Computed values

InGaZnO4 in a low-density amorphous state at 5.24 g/cm³, O atom (neighbours Ga at 1.86 Å (which has 4 O), Ga at 1.87 Å (4 O), In at 2.23 Å (5 O)), pristine, quenched model 3, 1 eV broadening, energies calibrated against the measured ZnO peak | r2SCAN with half a core hole (remark: not checked against measurements; a learned potential made the glass) | peak cross-section of the O K-edge absorption (the only peak) 1.56 Mb